{"compound": "Nb3MoCu2Al6", "space_group": "P3m1", "method": "optB88-vdW", "remark": "doubtful: it includes the strain energy of another functional's geometry", "mixing energy relative to Nb2CuAl3 and Mo2CuAl3 in the P63/mmc structure [meV/atom]": -10.34}